{"formula": "(111)-cut slab of r-phase (R3) HfO₂ with 5 cationic layers and vacuum on both sides", "case": "indexed on a 5.1 × 5.1 × 5.1 Å cell, at +1.5% biaxial strain, bare, faces named by its polarization as cut", "xc": "r²SCAN+rVV10", "remark": "not checked against measurements", "in-plane normal stress of the equally strained bulk along the 7.24 Å lattice vector (positive in tension) [GPa]": 5.35, "σyy of the identically strained bulk (in-plane y ⊥ 7.24 Å lattice vector, tensile > 0) [GPa]": 5.35, "bulk shear stress magnitude τ at the same strain (in-plane, along the 7.24 Å cell edge) [GPa]": 0.00}